First-principles data

[r²SCAN-D4//ωB97X-D3(BJ)] gas-phase dissociation Zr(iPr)(OMe)3 → Zr(OMe)3 + iPr (remark: not checked against measurements): energy required to break the bond at T = 0 K = 2.40 eV
[r²SCAN-D4//ωB97X-D3(BJ)] gas-phase bond fission of BHBr yielding BBr + H (remark: not checked against measurements): energy required to break the bond at T = 0 K = 3.06 eV
[CCSD(T)//ωB97X-D3(BJ)] gas-phase fragmentation of Y(NH2) into atomic yttrium and NH2 (remark: not checked against measurements; an atom's spin-orbit lowering may be too small): energy required to break the bond at T = 0 K = 4.36 eV
[ωB97M-V//ωB97X-D3(BJ)] loss of PH3 from AlH2(PH3) to give AlH2 in the gas phase (remark: not checked against measurements): energy required to break the bond at T = 0 K = 0.50 eV
[B2GP-PLYP-D3(BJ)//ωB97X-D3(BJ)] the gas-phase dissociation AlMe2(vinyl) → AlMe2 + C2H3 (remark: not checked against measurements): energy required to break the bond at T = 0 K = 3.90 eV
[ωB97M-V//ωB97X-D3(BJ)] the gas-phase dissociation BHF2 → BHF + F (remark: not checked against measurements): energy required to break the bond at T = 0 K = 7.44 eV
[CCSD(T)//ωB97X-D3(BJ)] gas-phase dissociation GeH2(SMe2) → GeH2 + Me2S (remark: not checked against measurements): energy required to break the bond at T = 0 K = 0.95 eV
[PBE0-D3(BJ)//ωB97X-D3(BJ)] gas-phase bond fission of SiF2I yielding SiFI + F (remark: not checked against measurements): energy required to break the bond at T = 0 K = 4.66 eV
[r²SCAN-D4//ωB97X-D3(BJ)] gas-phase diatomic LuF dissociating to Lu + F (remark: not checked against measurements; includes a large, rough spin-orbit shift; an atom's spin-orbit lowering may be too small): energy required to break the bond at T = 0 K = 7.21 eV
[ωB97M-V//ωB97X-D3(BJ)] gas-phase dissociation hmds → (CH3)3SiN + SiMe3, parent molecule: bis(trimethylsilyl)aminyl radical (remark: not checked against measurements): energy required to break the bond at T = 0 K = 4.45 eV
[ωB97M-V//ωB97X-D3(BJ)] gas-phase dissociation SnCl(NMe2) → Sn(NMe2) + Cl (remark: not checked against measurements): energy required to break the bond at T = 0 K = 4.14 eV
[CCSD(T)//ωB97X-D3(BJ)] gas-phase dissociation MoCl(OMe) → Mo(OMe) + Cl (remark: not checked against measurements): energy required to break the bond at T = 0 K = 4.32 eV
[CCSD(T)//ωB97X-D3(BJ)] gas-phase bond fission of CF2ICF2I yielding CF2ICFI + F, parent molecule: tetrafluoro-1,2-diiodoethane (remark: not checked against measurements): energy required to break the bond at T = 0 K = 4.80 eV
[B2GP-PLYP-D3(BJ)//ωB97X-D3(BJ)] gas-phase dissociation PhCOOH → C7H5O2 (SMILES [O]C(=O)c1ccccc1) + H, parent molecule: benzoic acid (remark: not checked against measurements): energy required to break the bond at T = 0 K = 4.53 eV
[PBE0-D3(BJ)//ωB97X-D3(BJ)] gas-phase dissociation MoO2Cl2(OMe2) → MoO2Cl2 + Me2O (remark: not checked against measurements): energy required to break the bond at T = 0 K = 0.41 eV
[PBE0-D3(BJ)//ωB97X-D3(BJ)] the gas-phase dissociation PO2F → POF + O (remark: not checked against measurements): energy required to break the bond at T = 0 K = 4.67 eV
[CCSD(T)//ωB97X-D3(BJ)] the gas-phase dissociation Se(NMe2) → Se + NMe2 (remark: not checked against measurements): energy required to break the bond at T = 0 K = 2.45 eV
[CCSD(T)//ωB97X-D3(BJ)] gas-phase bond fission of InH2(PH3) yielding InH(PH3) + H (remark: not checked against measurements): energy required to break the bond at T = 0 K = 1.53 eV
[CCSD(T)//ωB97X-D3(BJ)] the gas-phase dissociation GeBrI3 → GeI3 + Br (remark: not checked against measurements): energy required to break the bond at T = 0 K = 2.92 eV
[r²SCAN-D4//ωB97X-D3(BJ)] the gas-phase dissociation MoCl4(OEt) → MoCl4 + OEt (remark: not checked against measurements; a structure keeps a stray imaginary mode): energy required to break the bond at T = 0 K = 2.32 eV
[B2GP-PLYP-D3(BJ)//ωB97X-D3(BJ)] the gas-phase dissociation InMe(NH3) → InMe + NH3 (remark: not checked against measurements): energy required to break the bond at T = 0 K = 0.32 eV
[r²SCAN-D4//ωB97X-D3(BJ)] gas-phase bond fission of IrHF3 yielding IrHF2 + F (remark: not checked against measurements): energy required to break the bond at T = 0 K = 3.03 eV
[CCSD(T)//ωB97X-D3(BJ)] gas-phase fragmentation of As(OH) into atomic arsenic and OH (remark: not checked against measurements): energy required to break the bond at T = 0 K = 3.12 eV
[r²SCAN-D4//ωB97X-D3(BJ)] gas-phase dissociation GaHMeCl → GaHCl + CH3 (remark: not checked against measurements): energy required to break the bond at T = 0 K = 2.94 eV
[B2GP-PLYP-D3(BJ)//ωB97X-D3(BJ)] gas-phase bond fission of GeOBr yielding GeBr + O (remark: not checked against measurements): energy required to break the bond at T = 0 K = 3.93 eV
[CCSD(T)//ωB97X-D3(BJ)] gas-phase bond fission of TiF(OH)2 yielding Ti(OH)2 + F (remark: not checked against measurements): energy required to break the bond at T = 0 K = 6.48 eV
[B2GP-PLYP-D3(BJ)//ωB97X-D3(BJ)] gas-phase bond fission of RuO2H2 yielding Ru(O)H2 + O (remark: not checked against measurements): energy required to break the bond at T = 0 K = 5.82 eV
[r²SCAN-D4//ωB97X-D3(BJ)] gas-phase dissociation HfMeF2 → HfMeF + F (remark: not checked against measurements; the spin-orbit correction may lower a closed shell slightly too much): energy required to break the bond at T = 0 K = 7.02 eV
[ωB97M-V//ωB97X-D3(BJ)] gas-phase dissociation IrCp(C2H4) → IrCp + C2H4 (remark: not checked against measurements): energy required to break the bond at T = 0 K = 2.84 eV
[B2GP-PLYP-D3(BJ)//ωB97X-D3(BJ)] the gas-phase dissociation NbOBr2 → NbBr2 + O (remark: not checked against measurements): energy required to break the bond at T = 0 K = 7.54 eV
[r²SCAN-D4//ωB97X-D3(BJ)] gas-phase dissociation CoCp(PH3) → Co(PH3) + Cp (remark: not checked against measurements; a ground state's spin is unsure): energy required to break the bond at T = 0 K = 3.94 eV
[ωB97M-V//ωB97X-D3(BJ)] the gas-phase dissociation Hf(NH2)2(NMe2) → Hf(NH2)(NMe2) + NH2 (remark: not checked against measurements): energy required to break the bond at T = 0 K = 4.25 eV